First-principles data

monoclinic Lu4MnS7 (001) (C2/m, #12) was studied in RPBE, where its adsorption energy of C by RPBE equals 3.90 eV.
Within RPBE, tetragonal In2GeS (110) (I-42d, #122) (remark: relaxed again to a volume 8% larger than its try's) is found to have an adsorption energy of C by RPBE of 3.79 eV.
orthorhombic NbMoB (Cmcm, #63) was studied in RPBE (remark: +1.20 eV and −0.35 eV on other faces), where its adsorption energy of C by RPBE equals 1.24 eV.
trigonal Nb3W2Mo4 (0001) (P-3m1, #164) (slab: large) was studied in RPBE, where its adsorption energy of C by RPBE equals 1.49 eV, its adsorption energy of O by RPBE equals -1.15 eV and its adsorption energy of C less that of O by RPBE equals 2.64 eV.
orthorhombic SrZn5 (101) (Pnma, #62) was studied in RPBE (remark: relaxed again to a volume 9% larger than its try's), where its adsorption energy of C by RPBE equals 3.45 eV.
Within RPBE, orthorhombic Ca5Al2Sb6 (041) (Pbam, #55) is found to have an adsorption energy of C by RPBE of 3.52 eV.
The (010) surface of Y3Zn3Al2 (Cmcm) was studied in RPBE, where its adsorption energy of C by RPBE equals 1.64 eV.
Within RPBE, tetragonal Y2SiTe (100) (I4_1/amd, #141) is found to have an adsorption energy of C by RPBE of 1.87 eV.
orthorhombic Pt3Ge2 (110) (Cmcm, #63) was studied in RPBE, where its adsorption energy of C by RPBE equals 3.63 eV.
cubic Fe6Ga2B (111) (Fm-3m, #225) (slab: large) was studied in RPBE, where its adsorption energy of C by RPBE equals 2.29 eV, its adsorption energy of O by RPBE equals -0.55 eV and its adsorption energy of C less that of O by RPBE equals 2.84 eV.
orthorhombic ScZr2N3 (Immm, #71) was studied in RPBE, where its adsorption energy of C by RPBE equals 3.10 eV.
orthorhombic MgPd4Cu (131) (Cmmm, #65) was studied in RPBE, where its adsorption energy of C by RPBE equals 2.62 eV.